[GGA-PBEsol] Sn3Ge3N8 (Pm), neutral N vacancy (site 2 of 8), 28-atom cell: mean outward shift of the defect site's first shell of neighbours = -0.097 Å, largest shift of a host atom = 0.350 Å